- orthorhombic Pb5S3Se2 (Immm, No. 71): DFT-PBEsol minimum optical phonon frequency ω_min at the Γ point (imaginary modes negative) 30.42 cm⁻¹
- Nb3Mo2Cu (P4/mmm): DFT-HSE06 minimum optical phonon frequency ω_min at the Γ point (imaginary modes negative) 76.46 cm⁻¹
- Ti3SiO (Cmcm): SevenNet-0 (machine-learned potential) minimum optical phonon frequency ω_min at the Γ point (imaginary modes negative) 100.5 cm⁻¹
- orthorhombic PtTa (Pmma, No. 51): DFT-HSE06 minimum optical phonon frequency ω_min at the Γ point (imaginary modes negative) 49.00 cm⁻¹
- W3RuN4 (Fmm2): SevenNet-l3i5 (machine-learned potential) minimum optical phonon frequency ω_min at the Γ point (imaginary modes negative) -105.3 cm⁻¹
- tetragonal VZnCu2S4 (I-42m, No. 121): PET-OMat-S (machine-learned potential) minimum optical phonon frequency ω_min at the Γ point (imaginary modes negative) 73.10 cm⁻¹
- monoclinic SbO2IF8 (P21/c, No. 14), at 8 GPa: PET-MAD-S 1.6+D3(BJ) (machine-learned potential) minimum optical phonon frequency ω_min at the Γ point (imaginary modes negative) 71.16 cm⁻¹
- SrNiIrSn2 (P4/nmm): PET-OMat-S (machine-learned potential) minimum optical phonon frequency ω_min at the Γ point (imaginary modes negative) -34.17 cm⁻¹